Calculated properties

BaInP (space group P4/nmm, tetragonal)
functional: PET-MAD-S 1.6 (machine-learned potential)
elastic constant C11: 51.86 GPa
elastic constant C12: 34.40 GPa
elastic constant C13: 9.86 GPa
elastic constant C33: 83.77 GPa
elastic constant C44: -18.85 GPa

Mg$_6$Pt$_2$Ag (space group P-3m1, trigonal)
functional: EAM (force field)
elastic constant C11: 133.1 GPa
elastic constant C12: 58.01 GPa
elastic constant C13: 29.09 GPa
elastic constant C33: 101.9 GPa
elastic constant C44: 17.93 GPa

Fr$_2$RbNbTe$_4$ (space group I-42m, tetragonal)
functional: PET-MAD-S 1.6 (machine-learned potential)
elastic constant C11: 23.62 GPa
elastic constant C12: 4.33 GPa
elastic constant C13: 3.59 GPa
elastic constant C33: 23.76 GPa
elastic constant C44: -2.45 GPa

YbPd$_3$ (space group Pm-3m, cubic)
functional: r²SCAN
elastic constant C11: 159.9 GPa
elastic constant C12: 112.8 GPa

TiTa$_5$Ge$_3$ (space group R3, rhombohedral)
functional: PBEsol
remark: doubtful: the cell is unstable against strain in DFT
elastic constant C11: 177.4 GPa
elastic constant C12: 149.8 GPa
elastic constant C13: 152.4 GPa
elastic constant C33: 250.0 GPa
elastic constant C44: 67.97 GPa

Rb$_2$KTa$_3$O$_9$ (space group P3m1, trigonal)
functional: HSE06
elastic constant C11: 259.7 GPa
elastic constant C12: 98.71 GPa
elastic constant C13: 55.94 GPa
elastic constant C33: 264.5 GPa
elastic constant C44: 23.98 GPa
highest zone-centre vibration of the computed cell: 888.4 cm⁻¹

BaAgSn (space group P2$_1$3, cubic)
functional: SevenNet-0 (machine-learned potential)
elastic constant C11: 27.48 GPa
elastic constant C12: 33.82 GPa
elastic constant C44: 7.72 GPa

RbMnBr$_3$ (space group P6$_3$/mmc, hexagonal)
functional: r²SCAN
remark: not the ground state
elastic constant C11: 30.05 GPa
elastic constant C12: 10.54 GPa
elastic constant C13: 5.89 GPa
elastic constant C33: 40.60 GPa
elastic constant C44: -2.23 GPa
largest spin moment on one atom: 4.592 μB
measured: ordered moment = 3.6 μB (CsNiCl3 type, for Mn, extrapolated to 0 K, neutron diffraction)

La$_3$AuGa$_3$Ge$_2$ (space group P-62m, hexagonal)
functional: PET-MAD-S 1.6 (machine-learned potential)
elastic constant C11: 39.54 GPa
elastic constant C12: 80.67 GPa
elastic constant C13: 42.98 GPa
elastic constant C33: 130.8 GPa
elastic constant C44: 30.09 GPa

NiAgCu$_2$Al$_6$ (space group P3m1, trigonal)
functional: EAM (force field)
elastic constant C11: 81.93 GPa
elastic constant C12: 95.38 GPa
elastic constant C13: 63.12 GPa
elastic constant C33: 118.3 GPa
elastic constant C44: 8.47 GPa

LaPt4 (space group I4/mmm)
functional: PET-MAD-S 1.6 (machine-learned potential)
elastic constant C11: 219.6 GPa
elastic constant C12: 149.1 GPa
elastic constant C13: 117.5 GPa
elastic constant C33: 173.7 GPa
elastic constant C44: -39.32 GPa
highest zone-centre vibration of the computed cell: 196.6 cm⁻¹

TiIrZn$_2$ (space group F-43m, cubic)
functional: PET-MAD-S 1.6 (machine-learned potential)
elastic constant C11: 151.9 GPa
elastic constant C12: 155.3 GPa
elastic constant C44: 70.32 GPa